At the MS2 level, a neutral V_Ge center (site 1 of 5) in ordered Ge0.625Si0.375 in P3m1 (supercell of 32 atoms, under germanium-rich conditions) (remark: doubtful: it includes the strain energy of another functional's geometry) shows a defect formation energy of 2.8 eV.
According to rev-vdW-DF2, an ultrathin sheet of GeSb2Se4 in R3m (2-layer stack) (remark: doubtful) has a workfunction of 4.7 eV.
At the DFT-PBE level, the fcc Al(111) surface (film thickness 9.3 Å) shows an average DOS within approximately ±0.2 eV of the Fermi level of 0.487 states/eV per atom.
At the r²SCAN+rVV10 level, an ultrathin sheet of r-BN (3-layer stack) shows a me* of 0.48 m₀.
As measured, undoped AlF3 (R-3c) has a band gap of 11.0 eV (approximate value). At the HSE06@PBE level, Ga substituting for Al in alpha-AlF3 in R-3c (1 in 8) shows a calculated widest DOS gap near the Fermi level EF of 9.647 eV and a calculated HOMO-LUMO energy gap ΔEHL of 9.647 eV.
At the DFT-PBEsol level, the (001) surface of tetragonal WSi2 in I4/mmm (3.9 Å film) shows a mean distance to the closest neighbouring atom of 2.517 angstrom, a film thickness (nucleus to nucleus) of 2.483 angstrom and a shortest nearest-neighbor distance of 2.483 angstrom.
According to DFT (r2SCAN), a Cl_Se center (site 3 of 3) in Zn6S2Se3Te in Pm (site fraction 1/6) has an a of 6.989 angstrom, a b lattice parameter of 4.025 angstrom, a length of lattice vector c of 9.768 angstrom, a ⟨d⟩ from the doped site to its 4 NNs of 2.596 angstrom and a change in cell volume per atom of 1.598 %.
According to DFT-PBEsol, the pyrite-type SnO2(001) surface in Pa-3 (film thickness 5.1 Å) has a surface energy per unit area of 1.5 J m-2.
At the DFT-PBEsol level, a neutral Te_Sb center in SbTe2 in P-3m1 (supercell of 27 atoms, under tellurium-rich conditions) (remark: doubtful) shows a defect formation energy of 0.0 eV.
According to PW91, a Mg_Mn center in ilmenite-type MnNiO3 in R-3 (25% Mg-doped) (remark: not the ground state) has a total magnetization of the cell of 15 μB and a largest atomic spin magnetic moment of 2.858 μB.
According to rev-vdW-DF2, MoReSe4 in Cm (remark: doubtful: it includes the strain energy of another functional's geometry) has a heat of formation of -0.4 eV per atom.
According to SevenNet-l3i5 (machine-learned potential), the Cd3SSeTe(100) surface in Imm2 (film thickness 8.9 Å) has a surface energy per unit area of 0.2 J m-2.